MgAs4 (P2_1/c) / DFT-r2SCAN / formation energy -0.31 eV per atom [experiment: MgAs4 (P41212): formation enthalpy = -126 kJ/mol (298 K)]
Ca2MnI6 (R-3) / DFT-HSE06 / largest spin moment on one atom 4.552 μB
ScInGa2O6 (Cm) / PBE0 / calculated widest gap near the Fermi level 4.545 eV / calculated gap between filled and empty levels 4.545 eV
YRuCo2Ga4 (R-3m) / DFT-r2SCAN / density of states within about 0.2 eV of the Fermi level 0.484 states/eV per atom